Computed values

With PET-OMat-S (machine-learned potential), we obtain for Cd2SSe in R-3m (+1.6% biaxial strain in the (0001) plane) a strain-induced change in total energy of 3.784 meV/atom and an average of the two in-plane principal stresses (tension taken as positive) of 1.672 GPa.
Calculations on ScZr2C3 in I4/mmm, no. 139 (+4.5% biaxial strain in the (110) plane) with CHGNet 0.3.0 (machine-learned potential) yield a strain-induced change in total energy of 45.67 meV/atom and an average of the two in-plane principal stresses (tension taken as positive) of 12.48 GPa.
With PET-OMAD-S (machine-learned potential), we obtain for MgLa2Ni2 in P4/mbm, no. 127 (+1% biaxial strain in the (001) plane) a strain-induced change in total energy of 0.686 meV/atom and an average of the two in-plane principal stresses (tension taken as positive) of 0.453 GPa.
Calculations on ScInO3 in R32 (-1% biaxial strain in the (0001) plane) with r²SCAN yield a strain-induced change in total energy of 2.842 meV/atom and an average of the two in-plane principal stresses (tension taken as positive) of -3.450 GPa.
Calculations on Tl2TaNbO6 in P4/mmm, no. 123 (+1% uniaxial strain along [110]) with r²SCAN (remark: doubtful: it includes the strain energy of another functional's geometry) yield a strain-induced change in total energy of -0.509 meV/atom.
Calculations on IrCoSi2 in P21, no. 4 (+3.6% biaxial strain in the (001) plane) with MACE-MPA-0+D3(BJ) (machine-learned potential) yield a strain-induced change in total energy of 33.62 meV/atom and an average of the two in-plane principal stresses (tension taken as positive) of 11.90 GPa.
With PET-OMAD-S (machine-learned potential), we obtain for TiRh2CuAl8 in Cmmm, no. 65 (-1.5% uniaxial strain along [001]) a strain-induced change in total energy of 2.066 meV/atom and a uniaxial stress σ (positive in tension) of -2.635 GPa.
With PET-OMat-S (machine-learned potential), we obtain for t-ZrO2 (+3% biaxial strain in the (110) plane) a strain-induced change in total energy of 20.69 meV/atom and an average of the two in-plane principal stresses (tension taken as positive) of 8.793 GPa.
With GFN1-xTB (tight binding), we obtain for Ge3Si5 in Cm (+1% uniaxial strain along [100]) a strain-induced change in total energy of 0.820 meV/atom and a uniaxial stress σ (positive in tension) of 1.173 GPa.
Calculations on Sc3InAlN5 in Cm, no. 8 (+3.6% biaxial strain in the (100) plane) with r²SCAN (remark: doubtful) yield a strain-induced change in total energy of 36.14 meV/atom.
Calculations on 3C-SiC in F-43m, no. 216 (+1% biaxial strain in the (001) plane, other dimensions held) with PBEsol yield a strain-induced change in total energy of 3.277 meV/atom and an average of the two in-plane principal stresses (tension taken as positive) of 5.056 GPa.
Calculations on SnGe7 in Cm, no. 8 (+2.25% shear strain between [010] and [100]) with PET-OMat-S (machine-learned potential) yield a strain-induced change in total energy of 1.178 meV/atom and a shear stress of 0.653 GPa.